First-principles data

Calculations on CH3OH(ads) → CH3O(ads) + H(ads) on Ir(111) at a CH2CHCH2 precoverage of 2.9 nm⁻² (1.03 nm² cell) with rev-vdW-DF2 (remark: this method missed its lab check on clean surfaces' barriers; it binds differently on the clean surface) yield a TS energy shift, covered minus clean surface, gas-referenced of 0.04 eV.
Calculations on an O atom (bonded to 1 In and 2 Ga; 3.20 Å from the defect) at an O vacancy (charge +2; the missing O was bonded to 1 In and 2 Ga; nearest metals Ga at 1.7 Å, Ga at 2.3 Å, In at 2.5 Å, Ga at 3.0 Å and Ga at 3.2 Å) in amorphous ternary oxide containing indium and gallium in a mole ratio of 1 to 5 with DFT (r2SCAN) (remark: such values missed their lab check; a learned potential made the glass) yield a ¹⁷O QCC (C_Q) of 4.14 MHz and an asymmetry ηQ of the quadrupole coupling tensor of 0.52.